Formula	Case	Method	Remark	Result
O vacancy with added H and F near the a-Al2O3/a-InGaZnO4 interface	within non-crystalline Al2O3, 5.1 Å from interface no. 1	r2SCAN meta-GGA	one site in one model; a metastable level in HSE06; the same calculation in HSE06 missed its lab check	E(+1/0) − EV, with EV of amorphous InGaZnO4 0.64 eV
interstitial O near the a-HfO2/a-InGaZnO4 interface	3.2 Å into the amorphous HfO2 from interface 2, bonded to 1 Hf + 1 O at charge +2, bonded to 1 Ga + 2 In + 1 Zn at charge -2	HSE06 hybrid DFT	one site in one model; the defect moves or rebonds away from this site; not converged with the cell's size; its depth differs with its charge; this method missed its lab check	E(+2/0) − EV, with EV of amorphous InGaZnO4 1.06 eV; Ec − E(+2/0), amorphous InGaZnO4 1.57 eV; E(+2/0) − EV, with EV of amorphous HfO2 0.55 eV; Ec − E(+2/0), amorphous HfO2 5.00 eV; E(0/-2) − EV, with EV of amorphous InGaZnO4 1.81 eV; Ec − E(0/-2), amorphous InGaZnO4 0.81 eV
vacant O site near the boundary between non-crystalline SiO2 and non-crystalline InGaZnO4	within non-crystalline InGaZnO4, 0.7 Å from interface no. 2	r2SCAN meta-GGA	one site in one model; one charge is only metastable; includes a wider rearrangement of the stack; an unsure charge correction; a lower structure may be missing; the same calculation in HSE06 missed its lab check	E(+2/+1) − EV, with EV of amorphous InGaZnO4 4.00 eV